Calculated properties

formula; space group; case; method; remark; result
fluorite-type nickel disilicide; -; -; r2SCAN; -; "N(E) within ~0.2 eV of EF 0.272 states/eV per atom; average electron speed at the Fermi level 6.679 10⁵ m/s"
ordered Ge0.5Si0.5O2; P2_1, monoclinic; uniaxial [001] strain of +1.6%; PBEsol; -; average electron effective mass 0.57 m_e
Rb2AuCuO4; Amm2; -; PBEsol; doubtful; "unit-cell edge length a 5.750 Å; b 4.818 Å"
ordered Mg0.5Zn0.5O; R3m, rhombohedral; ε_biax = -2.25% in the (10-10) plane; PBEsol+D3(BJ); -; cell volume per atom 11 Å³/atom
Mg3CTe; Pm-3m; -0.8% biaxial strain in the (001) plane; PBE0@PBE; -; theoretical smallest direct gap 1.988 eV
WTi3Se5TeS2; P3m1, trigonal; -; GFN1-xTB (tight binding); doubtful: it relaxed to a cell whose proportions differ from the given one's by over 8%; cell volume per atom 18 Å³/atom
Pt2Cu3Al5; P4/mmm, tetragonal; ε_biax = -1.5% in the (001) plane; PET-OMat-S (machine-learned potential); -; "elastic strain energy 2.071 meV atom⁻¹; mean biaxial stress (tension positive) -1.478 GPa"
CdMnTe2; Pmmm, orthorhombic; -; PET-OMat-S (machine-learned potential); -; cell volume per atom 27 Å³/atom